DFT results

rev-vdW-DF2 gives rhombohedral SnSiS3 (R3c) a crystal density of 3.050 g/cm3, an average nearest-neighbour interatomic distance of 2.215 Å, an a-axis length of 6.575 Å, a c lattice constant of 21.20 Å, a mean separation ⟨d⟩ between silicon and its 3 closest neighbors of 2.055 Å and a mean separation ⟨d⟩ between tin and its 3 closest neighbors of 2.854 Å. r2SCAN meta-GGA predicts that tetragonal PdAg4Hg4 (I4/mmm) has a crystal density of 12.88 g/cm3, an average nearest-neighbour interatomic distance of 2.866 Å, an a-axis length of 8.958 Å, a c lattice constant of 4.306 Å, a mean separation ⟨d⟩ between silver and its 12 closest neighbors of 2.984 Å and a mean separation ⟨d⟩ between palladium and its 12 closest neighbors of 2.928 Å. r2SCAN meta-GGA predicts that tetragonal CdZnCa4Si2 (P4/mmm) has a crystal density of 3.377 g/cm3, an average nearest-neighbour interatomic distance of 3.146 Å, a mean separation ⟨d⟩ between zinc and its 8 closest neighbors of 3.134 Å and a mean separation ⟨d⟩ between cadmium and its 8 closest neighbors of 3.182 Å. HSE06 hybrid DFT gives monoclinic Zn3Hg3Se3STe2 (Cm) a crystal density of 6.637 g/cm3, an average nearest-neighbour interatomic distance of 2.525 Å, an a-axis length of 15.74 Å, a unit-cell parameter b of 4.280 Å, a c lattice constant of 10.20 Å and a conventional unit cell angle β of 105.6 degrees. HSE06 hybrid DFT gives monoclinic Mg4TeS3 (Cm) a crystal density of 2.658 g/cm3, an average nearest-neighbour interatomic distance of 2.492 Å, an a-axis length of 15.16 Å, a unit-cell parameter b of 4.165 Å, a c lattice constant of 7.183 Å and a conventional unit cell angle β of 117.9 degrees. r2SCAN+D3(BJ) gives monoclinic TaTi3S2Te5Se (Pm) a crystal density of 6.122 g/cm3, an average nearest-neighbour interatomic distance of 2.569 Å, an a-axis length of 8.936 Å, a unit-cell parameter b of 3.599 Å, a c lattice constant of 9.334 Å and a conventional unit cell angle β of 92.89 degrees. r2SCAN meta-GGA predicts that tetragonal Pd4PtNiLa2B (I4mm) has a crystal density of 10.47 g/cm3, an average nearest-neighbour interatomic distance of 2.342 Å, an a-axis length of 6.012 Å, a c lattice constant of 8.491 Å, an average Pt nearest-neighbor distance of 2.152 Å and an average Ni nearest-neighbor distance of 1.992 Å. r2SCAN meta-GGA gives In5GaNP4As (R3) a crystal density of 5.108 g/cm3, an average nearest-neighbour interatomic distance of 2.323 Å, an a-axis length of 6.979 Å, a c lattice constant of 19.81 Å, an average In nearest-neighbor distance of 2.270 Å and an average Ga nearest-neighbor distance of 2.340 Å. r2SCAN meta-GGA gives triclinic MnLiNaIBr3 (P1) a crystal density of 3.223 g/cm3, an average nearest-neighbour interatomic distance of 2.590 Å, an a-axis length of 6.613 Å, a unit-cell parameter b of 6.711 Å, a c lattice constant of 6.975 Å and a mean separation ⟨d⟩ between iodine and its 3 closest neighbors of 2.917 Å. HSE06 hybrid DFT gives tetragonal InRb2Br5 (P4/mmm) a crystal density of 3.525 g/cm3, an average nearest-neighbour interatomic distance of 2.957 Å, an a-axis length of 7.696 Å, a c lattice constant of 5.450 Å and a mean separation ⟨d⟩ between rubidium and its 10 closest neighbors of 3.851 Å. r2SCAN meta-GGA gives orthorhombic CSn2Pb (Pmn21) a crystal density of 7.178 g/cm3, an average nearest-neighbour interatomic distance of 2.228 Å, an a-axis length of 3.534 Å, a unit-cell parameter b of 7.117 Å, a c lattice constant of 8.402 Å and an average Pb nearest-neighbor distance of 2.342 Å. r2SCAN meta-GGA predicts that triclinic PtScO4 (P-1) has a crystal density of 6.891 g/cm3, an average nearest-neighbour interatomic distance of 1.807 Å and a mean separation ⟨d⟩ between scandium and its 8 closest neighbors of 2.393 Å. r2SCAN meta-GGA predicts that KAgO2 (P2/m) has a crystal density of 4.742 g/cm3, an average nearest-neighbour interatomic distance of 2.212 Å and a mean separation ⟨d⟩ between potassium and its 10 closest neighbors of 2.854 Å. r2SCAN meta-GGA predicts that orthorhombic Al6P2As3Sb (Pmm2) has a crystal density of 3.430 g/cm3, an average nearest-neighbour interatomic distance of 2.427 Å, an a-axis length of 4.023 Å, a unit-cell parameter b of 12.10 Å, a c lattice constant of 5.671 Å and a mean separation ⟨d⟩ between aluminum and its 4 closest neighbors of 2.466 Å. HSE06 hybrid DFT gives CsTl2NbTeSe3 (Cm) a crystal density of 5.617 g/cm3, an average nearest-neighbour interatomic distance of 2.760 Å, an a-axis length of 9.021 Å, a unit-cell parameter b of 10.85 Å, a c lattice constant of 7.432 Å and a conventional unit cell angle β of 125.7 degrees. DFT (PBEsol) predicts that monoclinic Zn8S6TeSe (Pm) has a crystal density of 4.653 g/cm3, an average nearest-neighbour interatomic distance of 2.339 Å, an a-axis length of 6.703 Å, a unit-cell parameter b of 3.876 Å, a c lattice constant of 12.86 Å and a conventional unit cell angle β of 100.1 degrees.